SnZn$_{4}$Pd$_{3}$La$_{2}$ (P$\bar{4}$m2) was studied in r2SCAN meta-GGA, where its mean Bader basin volume V$_{Bader}$ of La equals 22.6 Å3, its mean Bader basin volume V$_{Bader}$ of Pd equals 22.8 Å3, its mean Bader basin volume V$_{Bader}$ of Zn equals 16.0 Å3 and its mean Bader basin volume V$_{Bader}$ of Sn equals 23.6 Å3.

ordered KIn$_{0.5}$Ga$_{0.5}$O$_{2}$ (I$\bar{4}$) was studied in r2SCAN meta-GGA, where its mean Bader basin volume V$_{Bader}$ of K equals 19.1 Å3, its mean Bader basin volume V$_{Bader}$ of In equals 15.2 Å3, its mean Bader basin volume V$_{Bader}$ of Ga equals 9.3 Å3 and its mean Bader basin volume V$_{Bader}$ of O equals 17.2 Å3.

Within r2SCAN meta-GGA, Ag$_{5}$Pt$_{2}$Ba$_{4}$ (P2/m) is found to have a mean Bader basin volume V$_{Bader}$ of Ba of 27.8 Å3, a mean Bader basin volume V$_{Bader}$ of Pt of 28.8 Å3 and a mean Bader basin volume V$_{Bader}$ of Ag of 30.9 Å3.

NaAlSi (P4/nmm) was studied in r2SCAN meta-GGA, where its mean Bader basin volume V$_{Bader}$ of Na equals 10.3 Å3, its mean Bader basin volume V$_{Bader}$ of Al equals 8.4 Å3 and its mean Bader basin volume V$_{Bader}$ of Si equals 43.1 Å3.

CaSi$_{7}$N$_{10}$ (Pc) was studied in r2SCAN meta-GGA, where its mean Bader basin volume V$_{Bader}$ of Ca equals 15.7 Å3, its mean Bader basin volume V$_{Bader}$ of Si equals 3.2 Å3 and its mean Bader basin volume V$_{Bader}$ of N equals 17.5 Å3.

Within r2SCAN+U, CaCo$_{3}$C$_{4}$O$_{12}$ (P1) is found to have a mean Bader basin volume V$_{Bader}$ of Ca of 12.1 Å3, a mean Bader basin volume V$_{Bader}$ of Co of 9.3 Å3, a mean Bader basin volume V$_{Bader}$ of C of 2.9 Å3 and a mean Bader basin volume V$_{Bader}$ of O of 12.9 Å3.

Within r2SCAN meta-GGA, Mg$_{3}$Li$_{2}$H$_{8}$ (Cmce) is found to have a mean Bader basin volume V$_{Bader}$ of Li of 4.0 Å3, a mean Bader basin volume V$_{Bader}$ of Mg of 5.8 Å3 and a mean Bader basin volume V$_{Bader}$ of H of 14.0 Å3.

ordered W$_{0.75}$Mo$_{0.25}$ (P4/mmm) was studied in r2SCAN meta-GGA, where its mean Bader basin volume V$_{Bader}$ of W equals 16.2 Å3 and its mean Bader basin volume V$_{Bader}$ of Mo equals 14.8 Å3.

Within r2SCAN meta-GGA, La5Ga2Sn2 (Cmce) is found to have a mean Bader basin volume V$_{Bader}$ of La of 26.7 Å3, a mean Bader basin volume V$_{Bader}$ of Ga of 34.1 Å3 and a mean Bader basin volume V$_{Bader}$ of Sn of 43.4 Å3.

Within r2SCAN+U, MnInCr2O6 (P1) is found to have a mean Bader basin volume V$_{Bader}$ of Mn of 8.2 Å3, a mean Bader basin volume V$_{Bader}$ of In of 11.6 Å3, a mean Bader basin volume V$_{Bader}$ of Cr of 7.8 Å3 and a mean Bader basin volume V$_{Bader}$ of O of 11.7 Å3.

Within r2SCAN meta-GGA, Mn$_{3}$Mo$_{2}$Si (P6$_{3}$/mmc) is found to have a mean Bader basin volume V$_{Bader}$ of Mo of 15.3 Å3, a mean Bader basin volume V$_{Bader}$ of Mn of 11.1 Å3 and a mean Bader basin volume V$_{Bader}$ of Si of 13.9 Å3.

Cs2AgBaBr5 (Cmc21) was studied in r2SCAN+rVV10, where its mean Bader basin volume V$_{Bader}$ of Cs equals 38.1 Å3, its mean Bader basin volume V$_{Bader}$ of Ag equals 24.6 Å3, its mean Bader basin volume V$_{Bader}$ of Ba equals 28.4 Å3 and its mean Bader basin volume V$_{Bader}$ of Br equals 42.6 Å3.

Within r2SCAN+rVV10, Rb6MgCl8 (Fm-3m) is found to have a mean Bader basin volume V$_{Bader}$ of Rb of 28.0 Å3, a mean Bader basin volume V$_{Bader}$ of Mg of 5.8 Å3 and a mean Bader basin volume V$_{Bader}$ of Cl of 36.2 Å3.

MgLiNaO$_{2}$ (P3m1) was studied in r2SCAN meta-GGA, where its mean Bader basin volume V$_{Bader}$ of Na equals 8.2 Å3, its mean Bader basin volume V$_{Bader}$ of Li equals 2.9 Å3, its mean Bader basin volume V$_{Bader}$ of Mg equals 5.1 Å3 and its mean Bader basin volume V$_{Bader}$ of O equals 19.0 Å3.

Within r2SCAN+U, K2CuP2O7 (P-421m) is found to have a mean Bader basin volume V$_{Bader}$ of K of 19.3 Å3, a mean Bader basin volume V$_{Bader}$ of Cu of 12.1 Å3, a mean Bader basin volume V$_{Bader}$ of P of 3.0 Å3 and a mean Bader basin volume V$_{Bader}$ of O of 16.7 Å3.

Within r2SCAN meta-GGA, BiPd$_{6}$Nb (P4/mmm) is found to have a mean Bader basin volume V$_{Bader}$ of Nb of 12.7 Å3, a mean Bader basin volume V$_{Bader}$ of Pd of 16.4 Å3 and a mean Bader basin volume V$_{Bader}$ of Bi of 19.8 Å3.